Computed values

PBEsol+DMFT predicts that Pt replacing Ga (Pt_{Ga}) (3-fold site) in tetragonal FeGa3 (space group No. 136) (x_Pt = 8.33%) has a largest lasting moment of a d shell in the paramagnet of 0.537 μB and a largest instantaneous moment of a d shell of 1.756 μB. HISS gives Sc substituting for In in zinc-blende InSb (space group F-43m) (1 in 16) a computed widest gap near the Fermi level of 0.941 eV and a computed gap between filled and empty levels of 0.941 eV. When undoped InSb (ZnS type, F-43m) is measured, the band gap is 0.17 eV (298 K). HISS gives the (010) surface of ThZrTiO6 (space group Cm) (5.8 Å film) a computed band gap of 5.85 eV. WC gives monoclinic SrLiBiTe3 (space group No. 11) (remark: doubtful: it includes the strain energy of another functional's geometry) an energy of formation of -0.92 eV per atom. r²SCAN+SOC predicts that orthorhombic Ta2NbW9 (space group No. 71) has a volume of 16.3 Å³ per atom. r²SCAN+rVV10 gives orthorhombic Al3As2Sb (space group No. 31) a hole mass (harmonic mean over directions) of 0.308 m_e. HSE06 gives a neutral La vacancy in La2Zn7Ga (space group P-4m2) (30-atom cell, from the pure elements) (remark: doubtful: it includes the strain energy of another functional's geometry) a defect formation energy of 3.93 eV. HSE06 predicts that the (110) surface of La4YAu5 (space group P4/mmm) (5.2 Å film) has a density of states within about 0.2 eV of the Fermi level of 0.891 states/eV per atom.